{"formula": "CoNi3 intermetallic", "sg": "Cmmm", "xc": "DFT (r2SCAN)", "bulk modulus [GPa]": 219}
{"formula": "Y2CICl", "sg": "P3m1", "xc": "rev-vdW-DF2", "volume [Å³ per atom]": 24.2}
{"formula": "CaAl2C2 (calcium aluminum carbide)", "sg": "P-3m1", "xc": "the study of doping limits (r2SCAN, against HSE06's band edges)", "p-type doping limit above the valence-band top [eV]": -0.04, "n-type doping limit below the conduction-band bottom [eV]": -0.88, "higher doping limit [eV]": -0.04}
{"formula": "Li4CoFe3O8 (lithium cobalt iron oxide)", "sg": "Pmma", "xc": "r2SCAN+U", "net magnetic moment [μB per atom]": 1.19}
{"formula": "VAs", "sg": "P63/mmc", "xc": "r2SCAN+rVV10", "density [g/cm³]": 6.47, "energy above competing phases [meV/atom]": -81, "cohesive energy [eV/atom]": 4.67, "states at Fermi level [per eV per atom]": 0.30, "experiment": "VAs (Pnma): density = 6.28 g/cm³"}
{"formula": "Y2NF", "sg": "R-3m", "xc": "DFT (r2SCAN)", "density [g/cm³]": 5.70, "energy above competing phases [meV/atom]": 275, "cohesive energy [eV/atom]": 5.67, "states at Fermi level [per eV per atom]": 0.21}
{"formula": "IrPd12Pt12Cu7 intermetallic", "sg": "Pm-3m", "xc": "DFT (r2SCAN)", "density [g/cm³]": 15.38, "energy above competing phases [meV/atom]": 27, "cohesive energy [eV/atom]": 4.82, "states at Fermi level [per eV per atom]": 1.06}
{"formula": "Ba3NTe", "sg": "P6_3/mmc", "xc": "DFT (r2SCAN)", "remark": "the magnetic order is undecided", "largest atomic moment [μB]": 0.02, "magnetisation [T]": 0.03, "size of the spin polarisation at Fermi level [%]": 11}
{"formula": "CrZr2VN4 (chromium zirconium vanadium nitride)", "sg": "Cm", "xc": "DFT (r2SCAN)", "density [g/cm³]": 6.66, "energy above competing phases [meV/atom]": 74, "cohesive energy [eV/atom]": 6.29, "states at Fermi level [per eV per atom]": 0.14}
{"formula": "ScGeAsO6", "sg": "P312", "xc": "r2SCAN+rVV10", "net magnetic moment [μB per atom]": 0.00}
{"formula": "GaAl5O9 (gallium aluminum oxide)", "sg": "C2/m", "xc": "hybrid DFT (HSE06)", "calculated band gap [eV]": 5.99}
{"formula": "Mg3Nb2O8", "sg": "C2/m", "xc": "DFT (r2SCAN)", "calculated band gap [eV]": 4.82}